DFT-r2SCAN gives arsenopyrite-type RuSbTe (space group No. 14) a mean electron effective mass of 2.20 m_e.
r²SCAN+rVV10 predicts that Li₃PaSn₂Te₆ (space group No. 12) has a mean electron effective mass of 38.00 m_e.
DFT-r2SCAN predicts that CaAlPaO₅ (space group No. 15) has a mean electron effective mass of 36.00 m_e.
r²SCAN+rVV10 gives Hg₂AsCl₂ (space group No. 12) a mean electron effective mass of 0.31 m_e.
r²SCAN+rVV10 predicts that CsMg4P3 (space group P4/mmm) has a mean electron effective mass of 0.37 m_e.
r²SCAN+U gives Pb2Mo(PO4)(P2O7) (space group P21/c) a mean electron effective mass of 2.60 m_e.
r²SCAN+U gives Mg₂NiO₃ (space group No. 71) a mean electron effective mass of 6.00 m_e.
DFT-r2SCAN predicts that BaBeSiO₄ (space group No. 8) has a mean electron effective mass of 0.52 m_e.
r²SCAN+rVV10 predicts that KTlCdCl6 (space group P312) has a mean electron effective mass of 0.97 m_e.
r²SCAN+rVV10 predicts that K4CeY3Se8 (space group R-3m) has a mean electron effective mass of 0.75 m_e.
r²SCAN+rVV10 predicts that HgCN2 (space group P21/c) has a mean electron effective mass of 1.20 m_e.
r²SCAN+U predicts that NaFe₂Mo₃O₁₂ (space group No. 2) has a mean electron effective mass of 9.80 m_e.
r²SCAN+rVV10 gives Rb₃LaAc₂S₆ (space group No. 12) a mean electron effective mass of 0.63 m_e.
DFT-r2SCAN gives KBa₄Np₃O₁₂ (space group No. 229) a mean electron effective mass of 45.00 m_e.
r²SCAN+U gives MgMnAs₂O₇ (space group No. 14) a mean electron effective mass of 0.42 m_e.
r²SCAN+U predicts that AgCoInF₆ (space group No. 163) has a mean electron effective mass of 0.52 m_e.